Computed values

| compound | symmetry | system | functional | remark | result |
|---|---|---|---|---|---|
| a-GaZnO (Ga:Zn = 5:1) | - | O atom (bonded to 3 Ga; 2.87 Å from the defect) at an O vacancy (charge +2; the missing O was bonded to 2 Ga and 1 Zn; nearest metals Zn at 2.1 Å, Ga at 2.4 Å, Ga at 2.6 Å, Ga at 2.9 Å and Ga at 3.2 Å) | r2SCAN | not checked against measurements; a learned potential made the glass; without the cell's charged background, about 0.2 eV higher per unit of positive charge; with the core hole its sign may differ | O 1s BE shift (initial state only) vs. mean O BE of the defect-free film 0.41 eV; ΔEB(O 1s, initial state) with respect to the same site in the defect-free cell -0.05 eV |
| orthorhombic antipolar ZrO2 (space group No. 61, Pbca) containing lutetium on 6.25% of its cation sites and charge-balancing oxygen vacancies on 1.56% of its O sites | - | clamped to the polar phase's (111) plane at -2% biaxial strain, in its own lowest orientation, one quasi-random Zr30Lu2O63 cell | PBEsol | not checked against measurements | calculated band gap Eg (counting any defect levels) 3.27 eV |
| wurtzite GaN | P63mc | B on Ga's site next to Mn on Ga's site, charge +2, Cs symmetry, local vibrational mode: the highest of 8 found about its light atoms | PBEsol at r2SCAN's lattice | - | harmonic vibrational frequency 931 1/cm |
| decomposition of adsorbed SiCl2I2 to adsorbed SiClI2 and adsorbed Cl on silicon-terminated HfSi(210) (indexed with b < c < a) | - | - | harmonic transition-state theory on RPBE//rev-vdW-DF2 | a pose with a barely broken bond is lower; it probably has a faster way to split | log10 of the forward rate coefficient in s⁻¹ at 200 °C 11.0; log10 of the forward rate coefficient in s⁻¹ at 300 °C 11.3; log10 of the forward rate coefficient in s⁻¹ at 400 °C 11.6 |
| decomposition of adsorbed HCOOH to adsorbed HCO and adsorbed OH on Mo(321) with 6.3 preadsorbed Br atoms per nm² | - | 1.11 nm² cell | harmonic transition-state theory on optB88-vdW//rev-vdW-DF2 | the same calculation in rev-vdW-DF2 missed its lab check on clean surfaces' barriers; any barrier to entering the layer is left out | log10(sr) at 300 °C, with sr the reactive sticking coefficient without blocking by the layer -0.1 |
| a-InGaO (In:Ga = 2:1) | - | hydroxyl's H at interstitial H (charge +1) | r2SCAN | such values missed their lab check, which had only other elements; a learned potential made the glass; some sites include a lasting rearrangement of the glass | ²H C_Q magnitude (mean of 33 sites) 0.225 MHz; minimum magnitude of the ²H quadrupolar coupling constant C_Q over 33 sites 0.142 MHz; largest ²H NMR quadrupolar coupling magnitude C_Q in a set of 33 sites 0.290 MHz; site-to-site variation in the absolute ²H quadrupole coupling constant C_Q (1σ, 33 sites) 0.044 MHz; mean magnitude of the nuclear quadrupole coupling constant C_Q of ²H over the 7 sites whose O is bonded to 2 In 0.266 MHz; average absolute value of C_Q(²H) across the 4 O–H sites whose O has 2 In and 1 Ga bonded neighbors 0.254 MHz |
| anatase TiO2 with 1 Zn for Ti and 1 interstitial Zn in 16 formula units | - | lowest arrangement found, stress-free, space group Pmm2, the ideal anatase cell's axes a ≤ b | PBEsol on r2SCAN+rVV10 geometries | not checked against measurements; functionals give different space groups | a-axis Born effective charge averaged over the O atoms -3.18 e; average Born effective charge of O along the b axis -3.09 e; mean cc component of the Born effective charge tensor of O -2.77 e |
| wurtzite AlN | P63mc | complex of a B dopant on an Al site and a Hf dopant on an Al site, charge 0, spin 1/2, about C1 symmetry, nucleus: Al with 4 N at 1.87 to 1.89 Å, 3.06 Å from the atom with the most spin | DD-PBE0 on HSE06 geometries | the isotropic part lacks core polarization | isotropic hyperfine parameter a for ²⁷Al 35.7 MHz; b(²⁷Al) = (A∥ − A_iso)/2 -0.33 MHz |
| aqueous cleavage of the Si-Sb bond of Si(OH)3-SbH2 (a cluster model of antimony-doped silicon) by F⁻ | - | 3 further explicit waters, etchant at 1 mol/L, associative path | DLPNO-CCSD(T)/CBS//B3LYP-D4 plus ωB97M-V/SMD solvation | this method missed its lab check; the change with temperature is unreliable | base-10 logarithm of the per-bond Eyring rate in s⁻¹ at 80 °C and an etchant concentration of 1 mol L⁻¹ 4.7 |
| bare (110) surface of RuAl | - | ordered monolayer of C6H6O (R-OH → RO* + ½ H2, R = phenyl), 3.99 molecules per nm², 2 per cell | rev-vdW-DF2 | r2SCAN+rVV10's magnetism here may be an artefact | number of adsorbate–surface bonds averaged over the molecules 4 per molecule; average O–Al bond length (molecule–surface) 1.90 Å; average O–Ru bond length (molecule–surface) 2.26 Å; average C–Ru bond length (molecule–surface) 2.51 Å |
| cubic OsSi | Pm-3m | freestanding (111) thin film (t = 0.76 nm), 9 atomic layers, both faces Si-terminated | RPBE on rescaled r2SCAN geometries | not checked against measurements | excess energy with respect to bulk at 0 K with diamond-cubic silicon as the reference for surplus atoms 0.276 eV per atom; 0 K surface excess energy per nominal area with a diamond-cubic silicon reservoir for off-stoichiometric atoms 1.30 J m⁻² |
| a-GaZnO (Ga:Zn = 1:1) | - | O atom (bonded to 2 Ga and 1 Zn at 1.88 to 1.94 Å), defect-free, quenched sample 5 | HSE06 on r2SCAN geometries | such values missed their lab check; a learned potential made the glass | ¹⁷O quadrupolar coupling constant C_Q 5.07 MHz |
| Ge(100)-(2×1), with one OH and one H on each dimer, and every OH on the same side of the row, after replacing 3.1 OH per nm² by F | - | reaction OH(surface) + HF(g) → F(surface) + H2O(g), 1.28 nm² cell | rev-vdW-DF2//r2SCAN+rVV10 | r2SCAN+rVV10 missed its lab check on metals | cumulative average reaction energy up to this coverage, starting from zero -0.27 eV; mean ΔE_rxn from 2.3 nm⁻² up to this coverage -0.30 eV |
| Ir(CH2CH)(C2H4)* on Ir(100) | - | - | RPBE//rev-vdW-DF2 | the same calculation in rev-vdW-DF2 missed its lab check | formation energy, ΔE_form, using solid Ir, CH4 gas and H2 gas as references 3.67 eV |
| one Mo adatom at the triangular-microfaceted B step of the Os(0001) surface | - | - | PBEsol | - | step-foot site energy referenced to the terrace -0.776 eV |
| product adduct Ta(N(CH3)2)4I···HN(CH3)2 of the gas-phase protolysis of Ta(N(CH3)2)5 by HI | - | singlet | r2SCAN-D4//ωB97X-D3(BJ) | not checked against measurements | enthalpy relative to the separated reactants at 298 K -136.6 kJ/mol |